crystal; case; functional; remark; result
bare diamond(100) with symmetric dimers (2×1); etch step F2(g) → 2 F (each on 1 C) (F2 breaking its F-F bond), simulation cell of 1.01 nm²; r2SCAN+rVV10; r2SCAN+rVV10's magnetism here may be an artefact; vibrational zero-point correction to the product energy with respect to the infinitely separated reactants 0.11 eV
amorphous WO3; reaction W-O + HBr → W-Br + H-O of one molecule with one W-O bond, at one 1.7 Å bond picked for a low transition state, with the attacked W bonded to 4 O, and the leaving O to 1 W; r2SCAN+rVV10; "a learned potential made the glass; other bonds change too; its cells are open ones, with large voids; the molecule splits at another bond first; the attacked bond doesn't fully break"; ZPE-corrected minus uncorrected reaction energy (both measured from the free gas and the empty glass) 0.14 eV
H-terminated 4H-SiC(0001) (one H per surface Si atom); etch step (*C)3Si• + F2(g) → (*C)3SiF + F(g) (the dangling bond taking F from F2), simulation cell of 0.98 nm²; r2SCAN+rVV10; "on the hexagonally stacked one of this polytype's two terraces; other bonds change too"; ZPE(separated products) − ZPE(separated reactants) 0.02 eV
2×2 In adatom structure of clean InN(0001); "reaction SiH2Cl2(g) → SiH2Cl* + Cl* (dissociative adsorption; SiH2Cl goes to the In adatom and Cl to the In rest atom) at an adatom and the nearest rest atom (bare In and bare In), A = 1.30 nm² per surface cell"; r2SCAN+rVV10; "its electronic state is in doubt; the path was followed in a higher electronic state"; ΔE_ZPE of the product state, referenced to the separated reactants -0.03 eV
clean GaSb(110) surface; etch step SF4(g) → F (on 1 Ga) + SF3 (on 1 Sb) (SF4 breaking its S-F bond), simulation cell of 1.58 nm²; r2SCAN+rVV10; -; vibrational zero-point correction to the product energy with respect to the infinitely separated reactants -0.01 eV
fluorinated β-Ga2O3 (010) surface with an F coverage of 11.6 nm⁻²; ligand transfer F* + SiBr(CH3)3 → Br* + SiF(CH3)3, which hands Br to a top Ga atom (originally bonded to 3 F and 2 O), surface area of 1.37 nm² per cell; r2SCAN+rVV10; "the ligand ends on another atom; the surface is metastable, as it has a lower form"; ΔE_ZPE for the reaction, from isolated reactants to isolated products 0.01 eV
otherwise H-covered Si0.25Ge0.75(001)-2×1, strained to the lattice of Si (−3.0%); reaction Cl* + H* → HCl(g) (recombinative desorption) at neighbouring atoms of two dimers in one row (Si-Cl and Si-H), 2.36 nm² cell; r2SCAN+rVV10; one random arrangement of the alloy; ZPE correction to the reaction energy, with separated products as the final state -0.07 eV
H-terminated Si(110) (one H per surface Si atom); etch step (*Si)(*SiH)2SiF + H2O2(g) → (*SiH)2SiF(OH) + *Si(OH) (H2O2 breaking the Si-Si back bond), simulation cell of 1.25 nm²; r2SCAN+rVV10; -; vibrational zero-point correction to the product energy with respect to the infinitely separated reactants 0.05 eV
H-Ge(100) surface (2×1, 1 H on each dimer atom); "etch step (*Ge)2GeCl2 → the surface without it + GeCl2(g) (GeCl2 leaving; once the site has reacted with 1 HCl), simulation cell of 1.28 nm²"; r2SCAN+rVV10; -; ZPE correction to the reaction energy, separated products -0.07 eV
clean TiN(111), Ti-terminated; etch step O2(g) → 2 O (each on 3 Ti) (O2 breaking its O-O bond), surface area of 0.93 nm² per cell; r2SCAN+rVV10; "its electronic state is in doubt; r2SCAN+rVV10's magnetism here may be an artefact"; zero-point contribution to the reaction energy, referenced to the separated reactants and taken to the product 0.05 eV